Relaxed structures from a DFT study of interstitial O in amorphous Ga-Zn oxide (Ga:Zn = 1:2)

They can include metastable forms and reference structures, such as a clean host or a free molecule. Learned potentials proposed many of the starting structures, and made any amorphous part.

A periodic cell (Ga24O85Zn48), relaxed in r2SCAN:
157
Lattice="12.6194 0 0 0 12.6194 0 0 0 12.6194" pbc="T T T"
O 3.085 0.052 0.084
O 2.051 8.773 0.125
O 3.141 3.262 0.215
O 8.556 12.124 0.221
Ga 10.027 0.569 0.338
Zn 1.998 1.695 0.298
Ga 2.511 10.823 0.307
Zn 11.763 10.318 0.424
Zn 3.537 7.41 0.476
O 6.758 9.441 0.451
Zn 7.643 7.695 0.92
Zn 4.773 0.505 1.024
O 11.874 3.777 1.027
O 0.882 8.491 0.983
O 9.418 8.577 1.045
Zn 8.445 10.382 1.008
O 2.265 6.028 1.14
Ga 5.173 9.767 1.354
Ga 6.041 3.647 1.454
Ga 3.163 4.501 1.597
O 11.563 7.008 1.657
O 0.856 1.277 1.787
O 4.93 5.089 1.83
O 10.341 1.425 1.949
O 5.35 2.042 2.02
Ga 11.995 2.265 2.097
Ga 0.916 6.842 2.067
O 4.457 8.231 2.118
O 2.09 10.89 2.11
O 5.222 11.433 2.199
Zn 11.228 5.126 2.256
O 11.593 9.974 2.258
O 7.502 3.848 2.547
Ga 10.614 8.459 2.494
O 7.335 6.977 2.724
Zn 0.811 9.682 2.932
O 8.118 10.377 2.934
Zn 1.576 12.583 2.956
O 7.905 0.732 3.186
O 2.827 3.666 3.163
Zn 5.34 6.462 3.177
Zn 6.865 11.836 3.185
O 0.29 5.538 3.446
Zn 4.16 2.339 3.531
Ga 7.977 5.368 3.466
O 9.796 5.337 3.55
O 1.623 7.741 3.589
O 3.326 0.636 3.748
Ga 9.621 1.079 3.684
Zn 7.948 8.561 3.733
Zn 7.256 2.392 3.825
O 11.972 2.851 3.817
Zn 4.069 11.495 3.843
Zn 3.491 8.416 3.93
Zn 1.107 3.761 3.975
O 9.934 8.668 4.193
Zn 9.549 10.737 4.238
O 10.588 12.292 4.234
Zn 10.51 3.861 4.562
O 6.685 5.412 4.818
O 0.31 9.692 4.803
O 9.107 2.471 4.889
Ga 0.812 6.652 4.925
O 4.395 6.97 4.885
O 6.459 8.839 4.862
O 3.334 10.091 4.862
O 1.163 12.171 4.899
O 5.692 2.277 5.015
O 5.834 11.838 5.062
Zn 2.253 1.06 5.404
O 1.568 2.812 5.619
Zn 11.368 9.002 5.639
Zn 11.936 12.267 5.56
Ga 1.715 10.427 5.67
Zn 6.167 7.135 5.769
Ga 6.661 10.339 5.842
O 8.458 10.728 5.917
Ga 5.429 0.746 6.044
Zn 6.041 3.981 6.019
O 1.907 5.677 6.012
O 12.089 7.254 6.073
O 11.031 4.045 6.44
Zn 3.348 6.893 6.587
O 3.699 0.817 6.721
Zn 12.513 2.784 6.654
Zn 2.571 4.015 6.725
O 11.136 10.665 6.738
O 12.009 0.988 6.913
Zn 9.265 3.201 6.872
O 2.132 8.447 7.003
Zn 11.234 5.848 7.095
O 4.433 3.737 7.224
O 7.561 4.067 7.259
O 7.204 7.186 7.407
Ga 9.424 10.662 7.482
O 1.647 11 7.461
O 6.217 9.989 7.576
O 6.114 0.689 7.796
Ga 0.728 7.862 8.105
Zn 2.849 12.321 8.087
Ga 7.857 5.633 8.168
Zn 4.265 2.097 8.337
O 1.101 3.27 8.281
O 9.695 5.764 8.348
O 4.148 6.521 8.292
Zn 12.456 10.947 8.252
Zn 10.852 0.678 8.352
Zn 7.899 0.807 8.482
O 9.541 2.175 8.536
O 0.007 6.21 8.515
Ga 7.243 8.722 8.477
Zn 2.89 9.603 8.5
O 9.303 12.152 8.503
O 9.044 9.202 8.585
Zn 5.022 4.886 8.724
Zn 5.717 11.498 8.693
O 12.139 9.097 8.76
Ga 0.721 4.737 9.341
O 3.888 11.085 9.297
Zn 1.1 1.677 9.398
O 12.436 12.568 9.441
O 2.968 1.079 9.465
O 6.688 5.492 9.681
O 1.921 8.32 9.66
Zn 10.537 8.624 9.776
Zn 3.127 6.842 9.915
O 4.789 3.229 9.978
Ga 10.412 5.422 10.025
O 6.317 8.464 10.034
O 2.225 5.133 10.242
O 6.787 11.214 10.226
O 7.563 1.635 10.349
Ga 9.218 2.496 10.321
O 11.852 4.31 10.348
O 9.184 4.246 10.759
Ga 6.02 6.873 10.832
O 10.215 7.007 10.841
Zn 3.795 12.482 10.844
Zn 0.807 9.171 10.957
Ga 5.962 2.325 11.072
Zn 3.336 3.946 11.117
Zn 5.852 9.919 11.247
Ga 0.088 12.511 11.278
O 0.672 1.696 11.385
Zn 7.329 12.494 11.449
O 4.313 6.741 11.459
O 11.579 9.191 11.516
O 10.313 1.793 11.592
Zn 7.652 4.861 11.572
O 1.219 11.054 11.565
O 5.453 0.691 11.736
Zn 11.845 3.084 11.848
O 7.137 6.507 12.226
O 6.54 3.503 12.328
O 4.229 10.157 12.404
Zn 10.858 7.641 12.492
O 11.481 12.137 12.564

A periodic cell (Ga24O85Zn48), relaxed in HSE06:
157
Lattice="12.6194 0 0 0 12.6194 0 0 0 12.6194" pbc="T T T"
O 3.084 0.061 0.079
O 2.047 8.772 0.149
O 3.124 3.273 0.219
O 8.557 12.126 0.214
Ga 10.018 0.576 0.333
Zn 1.988 1.699 0.298
Ga 2.516 10.838 0.319
Zn 11.773 10.342 0.414
Zn 3.54 7.407 0.482
O 6.749 9.437 0.458
Zn 7.642 7.694 0.92
Zn 4.779 0.498 1.016
O 11.852 3.773 1.018
O 0.909 8.488 0.989
O 9.418 8.579 1.045
Zn 8.435 10.382 1.006
O 2.272 6.027 1.148
Ga 5.167 9.771 1.357
Ga 6.033 3.648 1.456
Ga 3.161 4.499 1.604
O 11.57 7.017 1.657
O 0.843 1.285 1.784
O 4.926 5.084 1.839
O 10.34 1.418 1.944
O 5.34 2.046 2.009
Ga 11.984 2.271 2.089
Ga 0.923 6.842 2.066
O 4.458 8.239 2.122
O 2.084 10.902 2.112
O 11.601 9.976 2.24
O 5.224 11.432 2.201
Zn 11.236 5.135 2.256
O 7.489 3.851 2.545
Ga 10.623 8.47 2.48
O 7.34 6.974 2.724
Zn 0.811 9.679 2.927
O 8.117 10.38 2.93
Zn 1.572 12.596 2.952
O 7.901 0.734 3.17
O 2.831 3.659 3.163
Zn 5.342 6.462 3.185
Zn 6.867 11.833 3.196
O 0.304 5.535 3.424
Zn 4.165 2.331 3.524
O 9.788 5.314 3.539
Ga 7.976 5.366 3.459
O 1.615 7.741 3.589
Ga 9.612 1.077 3.672
Zn 7.96 8.562 3.726
O 3.322 0.636 3.756
Zn 7.264 2.39 3.82
O 11.971 2.866 3.8
Zn 4.075 11.5 3.844
Zn 3.483 8.412 3.94
Zn 1.111 3.759 3.977
O 9.942 8.681 4.173
Zn 9.547 10.735 4.238
O 10.573 12.298 4.233
Zn 10.505 3.851 4.566
O 6.69 5.409 4.814
O 0.319 9.7 4.803
O 9.105 2.46 4.881
Ga 0.803 6.643 4.911
O 4.406 6.982 4.896
O 6.487 8.838 4.872
O 3.319 10.1 4.855
O 1.145 12.195 4.896
O 5.702 2.266 5.016
O 5.841 11.831 5.069
Zn 2.259 1.066 5.407
O 1.557 2.809 5.626
Zn 11.385 8.989 5.633
Ga 1.706 10.472 5.646
Zn 11.916 12.283 5.561
Zn 6.189 7.135 5.764
Ga 6.675 10.336 5.846
O 8.464 10.731 5.921
Ga 5.436 0.74 6.045
Zn 6.046 3.971 6.016
O 1.913 5.671 5.979
O 12.041 7.213 5.997
O 11.023 4.04 6.442
Zn 3.338 6.884 6.591
O 3.708 0.808 6.716
Zn 12.509 2.781 6.668
Zn 2.564 4.019 6.718
O 11.137 10.657 6.739
O 11.991 0.99 6.924
Zn 9.267 3.2 6.877
O 2.131 8.418 7.043
Zn 11.228 5.852 7.088
O 4.429 3.728 7.222
O 7.563 4.073 7.257
O 7.209 7.181 7.418
O 1.659 10.996 7.445
Ga 9.43 10.658 7.481
O 6.233 9.981 7.574
O 6.119 0.674 7.791
Zn 2.871 12.308 8.081
Ga 7.86 5.63 8.17
Ga 0.758 7.866 8.173
Zn 12.47 10.94 8.239
Zn 4.263 2.092 8.334
O 1.096 3.277 8.295
O 4.135 6.496 8.3
Zn 10.845 0.669 8.367
O 9.693 5.76 8.351
Zn 7.9 0.807 8.487
O 9.528 2.167 8.542
O 0.026 6.21 8.491
Ga 7.254 8.717 8.477
Zn 2.897 9.597 8.494
O 9.298 12.143 8.499
O 9.047 9.205 8.586
Zn 5.025 4.873 8.723
Zn 5.727 11.48 8.695
O 12.149 9.096 8.766
Ga 0.714 4.745 9.345
O 3.892 11.081 9.292
Zn 1.104 1.677 9.403
O 12.44 12.56 9.442
O 2.966 1.071 9.455
O 6.689 5.489 9.677
O 1.937 8.329 9.695
Zn 10.545 8.632 9.782
Zn 3.134 6.83 9.928
O 4.78 3.225 9.987
Ga 10.401 5.424 10.027
O 6.324 8.459 10.028
O 6.775 11.215 10.241
Ga 9.206 2.501 10.32
O 11.845 4.324 10.344
O 2.203 5.138 10.264
O 7.554 1.646 10.351
O 9.177 4.247 10.755
Ga 6.032 6.871 10.824
O 10.232 7.006 10.837
Zn 3.797 12.488 10.842
Zn 0.826 9.17 11
Ga 5.957 2.331 11.077
Zn 3.331 3.954 11.121
Zn 5.861 9.904 11.255
Ga 0.083 12.515 11.274
O 0.663 1.694 11.382
Zn 7.327 12.504 11.446
O 4.332 6.752 11.462
O 11.588 9.187 11.526
O 10.295 1.803 11.591
Zn 7.649 4.855 11.58
O 1.204 11.06 11.6
O 5.453 0.699 11.734
Zn 11.831 3.091 11.839
O 7.166 6.521 12.202
O 6.527 3.509 12.33
O 4.226 10.169 12.415
Zn 10.855 7.646 12.492
O 11.461 12.148 12.54

A periodic cell (Ga24O85Zn48, charge -1, net moment 1 μB), relaxed in r2SCAN:
157
Lattice="12.6194 0 0 0 12.6194 0 0 0 12.6194" pbc="T T T"
O 3.085 3.187 0.096
O 3.074 12.603 0.056
O 8.432 12.198 0.233
Ga 9.937 0.592 0.279
Zn 1.972 1.621 0.298
Zn 11.866 10.322 0.292
Zn 3.54 7.5 0.423
O 1.723 8.585 0.372
O 6.748 9.46 0.432
Ga 2.482 10.777 0.374
Zn 7.663 7.73 0.867
Zn 4.754 0.481 0.995
O 12.006 3.733 1.035
O 2.182 6.027 0.965
O 9.498 8.691 1.009
Zn 8.413 10.444 0.993
Ga 5.162 9.796 1.343
Ga 5.922 3.598 1.433
Ga 2.945 4.46 1.442
O 11.737 7.078 1.491
Ga 1.031 7.312 1.573
O 0.765 1.03 1.675
O 10.337 1.437 1.853
O 4.718 4.955 1.872
O 5.278 1.991 2.032
Ga 12.031 2.181 2.039
O 4.366 8.317 2.038
O 11.974 9.801 2.081
Zn 11.423 5.2 2.183
O 2.233 10.886 2.201
O 5.246 11.463 2.169
Ga 10.73 8.527 2.42
O 7.392 3.848 2.502
O 7.68 7.032 2.624
O 2.392 3.39 2.796
O 8.135 10.42 2.919
Zn 1.574 12.59 3.014
Zn 0.987 9.746 3.112
O 8.035 0.706 3.175
Zn 6.873 11.896 3.192
O 9.843 5.227 3.347
Ga 8.028 5.383 3.316
O 1.534 7.699 3.347
Zn 4.001 2.404 3.455
Ga 9.772 1.128 3.656
Zn 4.942 5.578 3.7
Zn 8.027 8.582 3.661
O 3.328 0.65 3.773
Zn 7.37 2.377 3.784
O 11.901 2.517 3.824
O 0.011 5.302 3.761
Zn 3.611 8.342 3.827
Zn 4.041 11.472 3.81
Zn 0.938 3.615 4.008
O 10.063 8.766 4.113
O 10.685 12.267 4.157
Zn 9.51 10.816 4.261
Zn 10.662 3.914 4.476
O 4.356 3.916 4.597
O 6.757 5.429 4.73
O 9.207 2.511 4.82
Ga 0.757 6.633 4.782
O 6.535 8.832 4.799
O 3.358 10.002 4.817
O 0.408 9.608 4.902
O 1.238 12.105 4.945
O 4.401 6.968 4.955
O 5.798 11.769 5.024
O 6.165 2.088 5.231
Zn 2.281 1.041 5.454
Zn 11.992 12.282 5.535
O 1.618 2.82 5.652
Zn 6.268 7.14 5.664
Zn 11.381 9.016 5.65
Ga 1.82 10.297 5.795
Ga 6.654 10.308 5.818
Zn 6.034 3.9 5.913
O 1.952 5.814 5.904
O 8.439 10.77 5.927
Zn 2.96 4.186 5.997
Ga 5.536 0.657 6.106
O 12.15 7.278 6.101
O 11.06 4.024 6.39
Zn 3.345 6.979 6.639
O 3.772 0.842 6.743
Zn 12.573 2.808 6.723
O 11.126 10.704 6.684
Zn 9.265 3.176 6.75
O 12.07 0.977 6.909
Zn 11.265 5.81 7.045
O 2.144 8.529 7.043
O 4.462 3.804 7.229
O 7.567 4.067 7.164
O 7.221 7.15 7.361
O 6.179 9.903 7.534
Ga 9.434 10.662 7.474
O 1.669 11.025 7.522
O 6.213 0.45 7.809
Ga 0.662 7.829 7.993
Ga 7.866 5.595 8.119
Zn 2.919 12.325 8.086
Zn 12.444 10.91 8.235
Zn 10.875 0.67 8.306
Zn 4.005 2.243 8.276
O 9.706 5.731 8.299
O 4.17 6.603 8.319
Zn 7.947 0.766 8.448
O 0.866 3.153 8.436
Ga 7.242 8.672 8.435
O 9.529 2.16 8.467
O 0.001 6.174 8.484
O 9.03 9.188 8.534
O 12.053 9.051 8.59
Zn 2.813 9.615 8.639
O 9.367 12.118 8.551
Zn 5.024 4.939 8.685
Zn 5.728 11.388 8.705
Zn 1.006 1.563 9.429
Ga 0.671 4.708 9.353
O 3.878 11.077 9.352
O 2.919 1.092 9.465
O 12.425 12.481 9.461
O 6.69 5.482 9.644
O 1.838 8.283 9.677
Zn 10.545 8.597 9.709
O 4.768 3.238 9.908
Zn 3.09 6.829 9.908
Ga 10.36 5.437 10.005
O 6.334 8.447 10.007
O 2.216 5.113 10.181
O 7.541 1.642 10.312
Ga 9.196 2.499 10.25
O 6.77 11.153 10.26
O 11.834 4.444 10.478
O 9.12 4.244 10.696
Ga 6.016 6.859 10.794
O 10.032 7.026 10.78
Zn 3.789 12.491 10.829
Ga 5.933 2.339 11.006
Zn 3.277 3.859 11.005
Zn 0.889 8.934 11.185
Zn 5.809 9.863 11.244
Ga 0.014 12.46 11.305
O 0.605 1.622 11.423
O 4.307 6.799 11.426
O 11.607 9.086 11.448
Zn 7.269 12.507 11.405
O 10.279 1.827 11.547
Zn 7.621 4.842 11.584
O 5.413 0.718 11.698
Zn 11.827 3.08 11.845
O 1.072 10.959 11.765
O 7.127 6.511 12.202
O 6.44 3.518 12.301
Zn 10.716 7.649 12.408
O 4.138 10.052 12.395
O 11.266 12.047 12.421

A periodic cell (Ga24O85Zn48, charge -1, net moment 1 μB), relaxed in HSE06:
157
Lattice="12.6194 0 0 0 12.6194 0 0 0 12.6194" pbc="T T T"
O 3.077 0.011 0.033
O 3.068 3.2 0.108
O 8.437 12.183 0.22
Ga 9.931 0.586 0.29
Zn 1.958 1.631 0.294
Zn 11.879 10.329 0.292
Zn 3.52 7.483 0.431
O 1.703 8.533 0.381
O 6.733 9.448 0.426
Ga 2.494 10.826 0.369
Zn 7.638 7.711 0.887
Zn 4.772 0.474 0.963
O 2.197 6.001 1.013
O 9.485 8.67 1.018
Zn 8.402 10.423 0.982
O 11.959 3.727 1.051
Ga 5.147 9.794 1.325
Ga 5.955 3.601 1.405
Ga 3.007 4.453 1.465
O 11.73 7.069 1.506
Ga 1.024 7.274 1.59
O 0.785 1.088 1.715
O 4.774 4.971 1.819
O 10.326 1.412 1.871
O 5.311 1.99 1.974
O 4.358 8.327 2.033
Ga 12.002 2.181 2.051
O 11.959 9.8 2.077
Zn 11.403 5.198 2.214
O 2.214 10.897 2.183
O 5.243 11.456 2.151
Ga 10.729 8.524 2.414
O 7.41 3.84 2.49
O 7.659 7.014 2.645
O 2.479 3.415 2.863
O 8.136 10.411 2.909
Zn 1.588 12.597 3.02
Zn 0.977 9.736 3.096
O 8.019 0.698 3.21
Zn 6.874 11.877 3.175
Ga 8.012 5.368 3.326
O 9.823 5.218 3.387
O 1.521 7.696 3.353
Zn 4.18 2.301 3.512
Ga 9.75 1.114 3.672
O 0.037 5.297 3.749
Zn 4.944 5.583 3.682
Zn 8.041 8.574 3.664
O 3.343 0.623 3.792
Zn 7.375 2.38 3.792
O 11.893 2.532 3.827
Zn 3.596 8.331 3.824
Zn 4.049 11.45 3.805
Zn 0.947 3.605 4.018
O 10.065 8.766 4.101
O 10.673 12.27 4.169
Zn 9.511 10.808 4.254
O 4.018 4.006 4.402
Zn 10.646 3.894 4.497
O 6.708 5.366 4.729
Ga 0.749 6.628 4.789
O 6.572 8.819 4.825
O 3.34 9.996 4.808
O 9.184 2.492 4.85
O 0.407 9.62 4.893
O 1.231 12.116 4.948
O 4.403 6.976 4.957
O 5.808 11.765 5.017
O 5.944 2.144 5.085
Zn 2.284 1.046 5.451
Zn 11.987 12.282 5.54
Zn 11.391 9.01 5.643
O 1.598 2.812 5.675
Zn 6.262 7.122 5.66
Ga 1.808 10.317 5.781
Ga 6.671 10.311 5.814
O 1.929 5.838 5.939
O 8.449 10.775 5.926
Zn 6.131 3.866 6.002
Zn 2.913 4.199 6.034
Ga 5.522 0.671 6.06
O 12.125 7.268 6.072
O 11.076 4.031 6.4
Zn 3.336 7.003 6.635
O 3.782 0.848 6.745
O 11.127 10.692 6.693
Zn 12.57 2.791 6.752
Zn 9.326 3.17 6.795
O 12.045 0.969 6.921
Zn 11.273 5.825 7.052
O 2.132 8.54 7.057
O 4.483 3.809 7.175
O 7.636 4.053 7.22
O 7.226 7.13 7.361
O 6.195 9.903 7.524
Ga 9.437 10.652 7.47
O 1.676 11.033 7.512
O 6.263 0.455 7.727
Ga 0.684 7.84 8.037
Ga 7.891 5.6 8.145
Zn 2.924 12.333 8.078
Zn 12.456 10.901 8.228
Zn 10.881 0.639 8.337
Zn 3.997 2.265 8.255
O 9.724 5.75 8.316
O 4.162 6.611 8.316
Zn 7.97 0.764 8.44
Ga 7.243 8.662 8.419
O 9.556 2.139 8.496
O 0.853 3.162 8.466
O 0.02 6.183 8.488
O 9.025 9.18 8.525
O 12.058 9.048 8.603
Zn 2.82 9.63 8.631
O 9.365 12.094 8.556
Zn 5.015 4.951 8.66
Zn 5.751 11.404 8.672
O 3.897 11.097 9.325
O 2.916 1.105 9.45
Ga 0.676 4.722 9.369
Zn 1.007 1.569 9.451
O 12.433 12.471 9.473
O 6.685 5.488 9.638
O 1.85 8.303 9.689
Zn 10.54 8.598 9.713
O 4.762 3.244 9.898
Zn 3.099 6.836 9.911
Ga 10.374 5.442 10.016
O 6.341 8.445 9.992
O 2.222 5.12 10.189
O 7.54 1.646 10.292
Ga 9.194 2.497 10.261
O 6.75 11.173 10.253
O 11.847 4.465 10.499
O 9.128 4.244 10.678
Ga 6.021 6.866 10.788
O 10.048 7.025 10.787
Zn 3.803 12.509 10.803
Ga 5.938 2.349 10.981
Zn 3.288 3.874 11.02
Zn 0.895 8.92 11.213
Zn 5.823 9.859 11.232
Ga 0.009 12.457 11.309
O 0.586 1.618 11.433
O 4.319 6.821 11.427
Zn 7.276 12.518 11.393
O 11.609 9.089 11.457
O 10.256 1.835 11.573
Zn 7.629 4.852 11.564
O 5.419 0.733 11.672
O 1.069 10.964 11.787
Zn 11.809 3.091 11.856
O 7.152 6.524 12.175
O 6.465 3.514 12.274
Zn 10.715 7.659 12.415
O 4.128 10.078 12.387
O 11.27 12.058 12.433

A periodic cell (Ga24O85Zn48, charge -2), relaxed in r2SCAN:
157
Lattice="12.6194 0 0 0 12.6194 0 0 0 12.6194" pbc="T T T"
O 3.1 3.179 0.059
O 3.072 12.617 0.07
O 8.435 12.207 0.226
Ga 9.941 0.599 0.273
Zn 1.969 1.646 0.346
Zn 11.86 10.321 0.29
O 1.733 8.577 0.384
O 6.752 9.47 0.434
Ga 2.489 10.793 0.384
Zn 3.551 7.464 0.454
Zn 7.696 7.746 0.828
Zn 4.751 0.493 1.012
O 12.005 3.722 1.037
O 2.172 6.015 0.966
O 9.521 8.733 0.984
Zn 8.411 10.464 1.002
Ga 5.164 9.8 1.347
Ga 5.91 3.612 1.44
Ga 2.927 4.43 1.432
O 11.735 7.079 1.493
O 0.718 0.954 1.639
Ga 1.033 7.304 1.582
O 10.346 1.438 1.845
O 4.696 4.965 1.845
O 5.272 2.002 2.037
Ga 12.05 2.17 2.044
O 4.373 8.321 2.046
O 11.981 9.801 2.079
Zn 11.433 5.19 2.188
O 2.242 10.884 2.208
O 5.247 11.463 2.176
Ga 10.726 8.535 2.416
O 7.392 3.857 2.495
O 7.787 7.045 2.575
O 2.298 3.288 2.673
O 8.13 10.425 2.924
Zn 1.585 12.602 3.013
O 8.022 0.719 3.126
Zn 0.996 9.74 3.11
Zn 6.868 11.908 3.208
O 9.858 5.206 3.344
Ga 8.041 5.392 3.306
Zn 3.966 2.449 3.449
O 1.542 7.7 3.351
Ga 9.747 1.123 3.634
Zn 8.017 8.581 3.649
Zn 4.937 5.532 3.723
O 3.329 0.656 3.764
Zn 7.343 2.383 3.779
O 11.924 2.509 3.826
O 0.036 5.308 3.752
Zn 3.635 8.34 3.845
Zn 4.039 11.482 3.819
Zn 0.971 3.62 3.991
O 10.067 8.773 4.112
O 10.667 12.271 4.156
Zn 9.507 10.809 4.269
Zn 10.669 3.888 4.47
O 4.377 3.919 4.607
O 6.788 5.464 4.701
O 9.214 2.502 4.808
Ga 0.769 6.632 4.79
O 6.534 8.826 4.793
O 3.357 10.007 4.822
O 0.411 9.605 4.9
O 1.235 12.113 4.949
O 4.402 6.97 4.972
O 5.797 11.756 5.03
O 6.277 2.044 5.311
Zn 2.294 1.054 5.446
Zn 11.987 12.301 5.522
O 1.621 2.829 5.653
Zn 6.279 7.123 5.655
Zn 11.386 9.019 5.65
Ga 1.814 10.317 5.788
Ga 6.648 10.296 5.819
Zn 5.997 3.867 5.921
O 1.946 5.812 5.926
O 8.435 10.758 5.933
Zn 2.999 4.19 5.958
Ga 5.543 0.647 6.121
O 12.146 7.277 6.099
O 11.048 4.022 6.388
O 3.773 0.819 6.744
Zn 12.573 2.812 6.707
Zn 9.235 3.174 6.728
Zn 3.352 6.971 6.651
O 11.122 10.71 6.68
O 12.071 0.978 6.91
Zn 11.26 5.806 7.041
O 2.142 8.526 7.047
O 7.567 4.085 7.165
O 4.423 3.785 7.28
O 7.23 7.16 7.362
O 6.172 9.896 7.536
Ga 9.434 10.665 7.477
O 1.665 11.023 7.525
O 6.202 0.429 7.835
Ga 0.658 7.829 7.99
Ga 7.869 5.6 8.116
Zn 2.923 12.317 8.088
Zn 12.44 10.915 8.232
Zn 10.873 0.68 8.305
Zn 3.998 2.236 8.294
O 9.71 5.758 8.308
O 4.191 6.633 8.334
Zn 7.94 0.773 8.443
Ga 7.241 8.674 8.44
O 9.521 2.164 8.463
O 0.799 3.147 8.458
O 12.608 6.179 8.488
O 9.029 9.196 8.545
O 9.364 12.126 8.545
O 12.044 9.053 8.577
Zn 2.814 9.607 8.633
Zn 5.026 4.942 8.671
Zn 5.72 11.376 8.719
Zn 0.999 1.56 9.436
Ga 0.658 4.714 9.357
O 3.871 11.067 9.365
O 2.909 1.083 9.47
O 12.422 12.478 9.469
O 6.687 5.487 9.643
O 1.83 8.283 9.678
Zn 10.55 8.598 9.712
O 4.785 3.222 9.929
Zn 3.09 6.832 9.906
Ga 10.356 5.45 10.012
O 6.335 8.451 10.012
Ga 9.191 2.504 10.246
O 2.215 5.114 10.162
O 7.543 1.638 10.319
O 6.783 11.138 10.26
O 11.836 4.48 10.512
O 9.116 4.25 10.691
Ga 6.003 6.86 10.786
O 10.02 7.037 10.793
Zn 3.782 12.498 10.842
Ga 5.935 2.33 11.029
Zn 3.277 3.852 10.975
Zn 0.914 8.931 11.204
Zn 5.805 9.865 11.251
Ga 0.022 12.464 11.317
O 0.607 1.624 11.433
O 4.3 6.812 11.431
O 11.628 9.08 11.443
Zn 7.272 12.501 11.397
O 10.281 1.833 11.54
Zn 7.608 4.843 11.575
O 5.419 0.7 11.707
Zn 11.83 3.081 11.846
O 1.078 10.962 11.775
O 7.115 6.515 12.195
O 6.466 3.505 12.315
Zn 10.739 7.649 12.411
O 4.143 10.07 12.399
O 11.246 12.034 12.393

A periodic cell (Ga24O85Zn48, charge -2), relaxed in HSE06:
157
Lattice="12.6194 0 0 0 12.6194 0 0 0 12.6194" pbc="T T T"
O 3.074 0.02 0.061
O 3.082 3.192 0.062
O 8.445 12.198 0.215
Ga 9.94 0.596 0.269
Zn 1.954 1.656 0.338
Zn 11.874 10.335 0.286
O 1.716 8.552 0.39
O 6.738 9.464 0.445
Ga 2.495 10.835 0.384
Zn 3.531 7.466 0.456
Zn 7.678 7.739 0.837
Zn 4.761 0.493 1.007
O 11.979 3.716 1.036
O 2.173 6.008 0.983
O 9.515 8.724 0.986
Zn 8.404 10.456 0.998
Ga 5.149 9.808 1.344
Ga 5.911 3.614 1.445
Ga 2.931 4.429 1.44
O 11.729 7.076 1.494
O 0.716 0.971 1.646
Ga 1.023 7.287 1.586
O 10.344 1.424 1.843
O 4.697 4.957 1.855
O 5.265 2.01 2.027
Ga 12.036 2.169 2.041
O 4.365 8.334 2.042
O 11.976 9.796 2.068
Zn 11.424 5.189 2.193
O 2.229 10.895 2.198
O 5.247 11.464 2.174
Ga 10.727 8.534 2.404
O 7.387 3.858 2.498
O 7.79 7.038 2.581
O 2.302 3.297 2.681
O 8.135 10.425 2.921
Zn 1.588 12.61 3.011
O 8.017 0.719 3.118
Zn 0.992 9.73 3.095
Zn 6.873 11.898 3.215
O 9.851 5.19 3.349
Ga 8.041 5.387 3.308
O 1.526 7.7 3.348
Zn 3.963 2.454 3.438
Ga 9.737 1.116 3.627
Zn 8.033 8.58 3.645
O 0.04 5.309 3.742
Zn 4.942 5.522 3.741
O 3.329 0.659 3.77
Zn 7.35 2.379 3.783
O 11.921 2.513 3.815
Zn 3.633 8.339 3.846
Zn 4.047 11.491 3.821
Zn 0.965 3.617 3.989
O 10.076 8.775 4.098
O 10.658 12.275 4.157
Zn 9.512 10.804 4.268
Zn 10.663 3.872 4.475
O 4.382 3.91 4.614
O 6.795 5.458 4.704
O 9.215 2.487 4.808
Ga 0.768 6.623 4.785
O 6.566 8.822 4.806
O 3.343 10.016 4.809
O 0.413 9.625 4.891
O 4.412 6.979 4.974
O 5.805 11.745 5.036
O 1.231 12.129 4.951
O 6.279 2.032 5.312
Zn 2.306 1.059 5.448
Zn 11.979 12.312 5.521
Zn 11.401 9.011 5.64
O 1.614 2.827 5.655
Zn 6.292 7.12 5.651
Ga 1.806 10.346 5.769
Ga 6.665 10.292 5.823
Zn 5.996 3.85 5.927
O 1.961 5.811 5.9
O 8.442 10.761 5.934
Zn 2.998 4.179 5.958
Ga 5.552 0.637 6.122
O 12.142 7.267 6.078
O 11.047 4.024 6.39
Zn 3.346 6.976 6.648
O 3.786 0.813 6.744
Zn 12.574 2.807 6.72
Zn 9.243 3.175 6.735
O 11.123 10.704 6.681
O 12.048 0.98 6.915
Zn 11.26 5.811 7.042
O 2.135 8.52 7.055
O 7.573 4.086 7.168
O 4.424 3.78 7.285
O 7.236 7.151 7.369
O 6.19 9.885 7.533
Ga 9.44 10.662 7.474
O 1.677 11.024 7.512
O 6.214 0.404 7.826
Ga 0.67 7.834 8.012
Ga 7.871 5.595 8.118
Zn 2.942 12.31 8.086
Zn 12.45 10.913 8.22
Zn 10.866 0.674 8.319
Zn 4.003 2.232 8.297
O 9.708 5.752 8.313
O 4.179 6.625 8.337
Ga 7.253 8.664 8.436
Zn 7.941 0.769 8.451
O 9.511 2.157 8.473
O 0.8 3.153 8.47
O 0.007 6.178 8.472
O 9.032 9.198 8.539
O 9.361 12.115 8.543
O 12.051 9.052 8.577
Zn 2.811 9.607 8.625
Zn 5.022 4.943 8.67
Zn 5.734 11.353 8.72
Zn 1.002 1.563 9.443
Ga 0.655 4.72 9.36
O 3.877 11.068 9.356
O 2.906 1.079 9.463
O 12.424 12.475 9.468
O 6.684 5.486 9.64
O 1.833 8.292 9.687
Zn 10.553 8.606 9.713
O 4.777 3.221 9.941
Zn 3.087 6.831 9.912
Ga 10.348 5.449 10.015
O 6.349 8.446 10.007
Ga 9.181 2.507 10.249
O 2.199 5.121 10.18
O 7.535 1.647 10.321
O 6.772 11.142 10.278
O 11.83 4.484 10.503
O 9.114 4.249 10.692
Ga 6.008 6.859 10.778
O 10.041 7.036 10.787
Zn 3.791 12.506 10.834
Ga 5.933 2.337 11.036
Zn 3.278 3.869 10.984
Zn 0.918 8.93 11.221
Zn 5.822 9.849 11.259
Ga 0.016 12.466 11.31
O 0.593 1.623 11.429
O 4.31 6.833 11.429
O 11.63 9.089 11.444
Zn 7.272 12.512 11.399
O 10.264 1.837 11.542
Zn 7.607 4.842 11.583
O 5.422 0.71 11.707
Zn 11.814 3.089 11.842
O 1.077 10.973 11.789
O 7.133 6.525 12.174
O 6.461 3.509 12.32
Zn 10.737 7.665 12.407
O 4.134 10.092 12.403
O 11.247 12.042 12.386
